Calculated properties

compound & space group & system & functional & result \\
\hline
Ti4RhAg & - & (110) film, about 8 Å thick & GGA-PBEsol & lattice constant a 4.241 Å; lattice constant b 10.56 Å; mean distance to the nearest neighbour 2.643 Å; height between the outermost atoms 6.357 Å \\
tetragonal RhAg$_2$Zn$_3$ & P4/mmm, no. 123 & - & r²SCAN & lattice constant a 2.983 Å; lattice constant c 9.980 Å; density 9.624 g/cm³; mean distance to the nearest neighbour 2.657 Å; mean distance from Ag to its 14 nearest neighbours 2.908 Å \\
tetragonal MnPd$_9$Ag$_2$ & P4/mmm, no. 123 & - & r²SCAN & lattice constant a 3.928 Å; lattice constant c 11.85 Å \\
trigonal ZrNb$_2$CN$_2$ & P$\bar{3}$m1, no. 164 & hafnium substitutional on zirconium (Hf$_{Zr}$), sublattice concentration 1/4 & r²SCAN & lattice constant a 3.176 Å; lattice constant c 7.780 Å; mean distance from the doped site to its 6 nearest neighbours 2.221 Å; change in volume per atom -0.234 % \\
Mo2IrRh & Pmm2 & - & r²SCAN & lattice constant a 2.747 Å; lattice constant b 4.419 Å; lattice constant c 4.813 Å \\
alpha-TiAu & - & lithium substitutional on titanium (Li$_{Ti}$), sublattice concentration 1/16 & r²SCAN & lattice constant a 3.339 Å; lattice constant c 6.033 Å; mean distance from the doped site to its 14 nearest neighbours 2.978 Å; change in volume per atom -0.094 % \\
Mo5Al3 & I4/mcm & - & r²SCAN & lattice constant a 9.915 Å; lattice constant c 4.965 Å; density 7.631 g/cm³; mean distance to the nearest neighbour 2.564 Å; shortest distance between two atoms 2.482 Å \\
tetragonal titanium trialuminide (TiAl$_3$) & I4/mmm, no. 139 & hafnium substitutional on titanium (Hf$_{Ti}$) (site 1 of 2), Hf doping level: 12.5% & r²SCAN & lattice constant a 3.863 Å; lattice constant c 33.78 Å; mean distance from the doped site to its 12 nearest neighbours 2.832 Å; change in volume per atom 1.172 % \\